First-principles data

magnesium impurity at the (11-21)[1-100] symmetric tilt boundary in hexagonal close-packed ruthenium, 0.84 nm² per solute atom by RPBE (remark: the same calculation in r2SCAN missed its lab check) -> segregation energy from a substitutional site in bulk Ru (negative if bound) (most stable site) -0.56 eV